crystal	symmetry	functional	remark	E$_{f}$ [eV/atom]
tetragonal CuPtRhNb	I$\bar{4}$m2, no. 119	r²SCAN+SOC	-	-0.54
tetragonal Zr$_{6}$CN$_{5}$	P4/mmm, no. 123	WC	doubtful: it includes the strain energy of another functional's geometry	-1.79
monoclinic Hg$_{3}$Cd$_{3}$Se$_{2}$Te$_{2}$S$_{2}$	Cm, no. 8	PET-OMAD-S (machine-learned potential)	-	-0.33
orthorhombic Al$_{2}$Ag$_{3}$Ca	Cmmm, no. 65	PET-OMAD-S (machine-learned potential)	-	-0.29
rhombohedral Hg$_{5}$Mg$_{2}$Te$_{7}$	R3m, no. 160	r²SCAN+rVV10	doubtful: it includes the strain energy of another functional's geometry	-0.40
triclinic GaMgCr$_{8}$	P$\bar{1}$, no. 2	MACE-MPA-0 (machine-learned potential)	-	0.17
NaClF6	R-3	PBEsol+D3(BJ)	-	-1.22
tetragonal Ag$_{2}$RuZr	P4/mmm, no. 123	vdW-DF-cx	-	-0.12
orthorhombic GaAgTi	Amm2, no. 38	r2SCAN meta-GGA	-	-0.20
trigonal Ga$_{2}$AlPt$_{9}$	P$\bar{3}$m1, no. 164	PET-OMat-S (machine-learned potential)	-	-0.52
triclinic Ni$_{3}$Ru$_{3}$WMo$_{2}$Nb$_{3}$	P$\bar{1}$, no. 2	DFT (PBEsol)	-	-0.10
rhombohedral CdThNAs	R$\bar{3}$m, no. 166	PET-OMat-S (machine-learned potential)	-	-1.06